Computed values

SevenNet-l3i5 (machine-learned potential) predicts that BaSrPrSbO₆ (#216) (remark: doubtful: the cell and its end members may not have kept one structure) has a ΔE_mix vs. Fm3̄m Ba₂PrSbO₆ and Fm3̄m Sr₂PrSbO₆ of 1.934 meV/atom.